compound; symmetry; method; result
YbIn; Pm-3m; r2SCAN meta-GGA; "Yb root mean square displacement (1D RMSD) at 298 K 0.116 Å; In root mean square displacement (1D RMSD) at 298 K 0.122 Å"
BaLaCuS₃; No. 62; r²SCAN+rVV10; "Ba root mean square displacement (1D RMSD) at 298 K 0.098 Å; La root mean square displacement (1D RMSD) at 298 K 0.087 Å; Cu root mean square displacement (1D RMSD) at 298 K 0.120 Å; S root mean square displacement (1D RMSD) at 298 K 0.093 Å"
Hg₃(BO₃)₂; No. 167; r²SCAN+rVV10; "Hg root mean square displacement (1D RMSD) at 298 K 0.114 Å; B root mean square displacement (1D RMSD) at 298 K 0.106 Å; O root mean square displacement (1D RMSD) at 298 K 0.124 Å"
ordered Mg₀.₅Cd₀.₅S; No. 115; r2SCAN meta-GGA; "Mg root mean square displacement (1D RMSD) at 298 K 0.119 Å; Cd root mean square displacement (1D RMSD) at 298 K 0.128 Å; S root mean square displacement (1D RMSD) at 298 K 0.113 Å"